{"formula": "La2B3C2", "sg": "P2/m, #10", "xc": "r2SCAN meta-GGA", "occupation n_5d per La atom": 1.8, "occupied La 5d band centre relative to EF [eV]": -2.73, "occupation n_4f per La atom": 0.2, "occupied La 4f band centre relative to EF [eV]": -1.78, "occupation n_2p per B atom": 2.3, "occupied B 2p band centre relative to EF [eV]": -4.52}
{"formula": "RbCeP2S6", "sg": "P21/c, #14", "xc": "r2SCAN+rVV10", "occupation n_4p per Rb atom": 6.0, "rubidium 4p band centre (filled states only, valence band top at zero) [eV]": -10.68, "occupation n_5d per Ce atom": 1.7, "occupation n_4f per Ce atom": 1.2, "cerium 4f band centre (filled states only, valence band top at zero) [eV]": -0.18, "occupation n_3p per P atom": 2.9}
{"formula": "ordered Nb3In0.5Al0.5", "sg": "Pm-3, #200", "xc": "r2SCAN meta-GGA", "occupation n_3p per Al atom": 2.2, "occupied Al 3p band centre relative to EF [eV]": -2.51}
{"formula": "K2AlH4F", "sg": "P4/mmm", "xc": "r2SCAN meta-GGA", "occupation n_2p per F atom": 5.7, "fluorine 2p band centre (filled states only, valence band top at zero) [eV]": -6.61}
{"formula": "caesium periodate (CsIO4)", "sg": "Pnma, #62", "xc": "r2SCAN meta-GGA", "occupation n_5p per Cs atom": 6.0, "cesium 5p band centre (filled states only, valence band top at zero) [eV]": -4.75, "occupation n_5p per I atom": 1.6, "iodine 5p band centre (filled states only, valence band top at zero) [eV]": -4.29, "occupation n_2p per O atom": 4.9, "oxygen 2p band centre (filled states only, valence band top at zero) [eV]": -1.30}
{"formula": "C14H24Ag2F4O4S4", "sg": "P-1, #2", "xc": "r2SCAN+rVV10", "occupation n_2p per O atom": 4.7, "oxygen 2p band centre (filled states only, valence band top at zero) [eV]": -3.58, "occupation n_3p per S atom": 3.9, "sulfur 3p band centre (filled states only, valence band top at zero) [eV]": -3.27, "occupation n_2p per F atom": 5.1, "fluorine 2p band centre (filled states only, valence band top at zero) [eV]": -6.48}
{"formula": "Ba2Ta2TeO10", "sg": "Pbca, #61", "xc": "r2SCAN meta-GGA", "occupation n_5p per Ba atom": 5.9, "barium 5p band centre (filled states only, valence band top at zero) [eV]": -10.02, "occupation n_5d per Ta atom": 2.4, "tantalum 5d band centre (filled states only, valence band top at zero) [eV]": -3.05, "occupation n_5s per Te atom": 0.7, "tellurium 5s band centre (filled states only, valence band top at zero) [eV]": -8.92}
{"formula": "Rb2Mo2O5(C2O4)2·2H2O", "sg": "P21/c, #14", "xc": "r2SCAN+U+rVV10", "occupation n_2p per C atom": 1.9, "carbon 2p band centre (filled states only, valence band top at zero) [eV]": -6.16, "occupation n_2p per O atom": 4.7, "oxygen 2p band centre (filled states only, valence band top at zero) [eV]": -2.96}
{"formula": "Sb6O13", "sg": "P21/m", "xc": "r2SCAN meta-GGA", "occupation n_5s per Sb atom": 1.0, "antimony 5s band centre (filled states only, valence band top at zero) [eV]": -7.59, "occupation n_5p per Sb atom": 1.2, "antimony 5p band centre (filled states only, valence band top at zero) [eV]": -4.98, "occupation n_2p per O atom": 5.0, "oxygen 2p band centre (filled states only, valence band top at zero) [eV]": -3.16}
{"formula": "Zr-Co-In compound Zr3CoIn", "sg": "C2/m, #12", "xc": "r2SCAN meta-GGA", "occupation n_4d per Zr atom": 3.1, "occupied Zr 4d band centre relative to EF [eV]": -1.70, "occupation n_3d per Co atom": 7.8, "occupied Co 3d band centre relative to EF [eV]": -2.26, "occupation n_5s per In atom": 1.1, "occupied In 5s band centre relative to EF [eV]": -5.88}
{"formula": "K5InBr6", "sg": "C2/m", "xc": "r2SCAN+rVV10", "occupation n_3p per K atom": 6.0, "potassium 3p band centre (filled states only, valence band top at zero) [eV]": -12.82, "occupation n_5s per In atom": 1.9, "indium 5s band centre (filled states only, valence band top at zero) [eV]": -2.19, "occupation n_5p per In atom": 0.9, "occupation n_4p per Br atom": 5.7}
{"formula": "Sc-Pd-Ga-Al compound Sc4PdGa2Al", "sg": "R-3m, #166", "xc": "r2SCAN meta-GGA", "occupation n_4p per Ga atom": 2.6, "occupied Ga 4p band centre relative to EF [eV]": -2.62, "occupation n_3p per Al atom": 2.3, "occupied Al 3p band centre relative to EF [eV]": -2.80}
{"formula": "Mo2Fe3Ge (molybdenum iron germanide)", "sg": "R-3m, #166", "xc": "r2SCAN meta-GGA", "occupation n_4p per Ge atom": 3.1, "occupied Ge 4p band centre relative to EF [eV]": -4.73}
{"formula": "Mn-Pd-Sn compound MnPd14Sn", "sg": "P4/mmm, #123", "xc": "r2SCAN meta-GGA", "occupation n_3d per Mn atom": 5.4, "occupied Mn 3d band centre relative to EF [eV]": -2.95, "occupation n_4d per Pd atom": 9.3, "occupied Pd 4d band centre relative to EF [eV]": -2.55, "occupation n_5s per Sn atom": 1.3, "occupied Sn 5s band centre relative to EF [eV]": -8.31}
{"formula": "Ni-Au-Sn compound NiAuSn2", "sg": "P-3m1, #164", "xc": "r2SCAN meta-GGA", "occupation n_5p per Sn atom": 2.7, "occupied Sn 5p band centre relative to EF [eV]": -3.51}
{"formula": "K6O(PO4)Cl", "sg": "F-43m, #216", "xc": "r2SCAN meta-GGA", "occupation n_3p per K atom": 6.0, "potassium 3p band centre (filled states only, valence band top at zero) [eV]": -13.29, "occupation n_3p per P atom": 1.1, "phosphorus 3p band centre (filled states only, valence band top at zero) [eV]": -5.37, "occupation n_2p per O atom": 5.2, "oxygen 2p band centre (filled states only, valence band top at zero) [eV]": -2.39}